Sr2TlInBrCl5 (P1)
functional: r2SCAN
remark: doubtful
CBM effective mass: 0.89 m0

Rb3In2I5 (C2/m)
functional: PBEsol
CBM effective mass: 0.62 m0

CaZn₃Te₄ (P4̄m2, #115)
functional: mBJ
CBM effective mass: 0.23 m0

Ga₂AsPS₆Se₂ (P1, #1)
functional: MGGAC
CBM effective mass: 0.91 m0

Cs₂MgSnTe₄ (I4̄2m, #121)
functional: PBEsol
CBM effective mass: 0.41 m0

Na2SnCl4F2 (C2/m)
functional: SG4
CBM effective mass: 0.62 m0

Cd₂Mg₃ZnSe₆ (P1, #1)
functional: PBEsol
CBM effective mass: 0.13 m0

MgHgO₂ (R3̄m, #166)
functional: HSEsol
CBM effective mass: 0.40 m0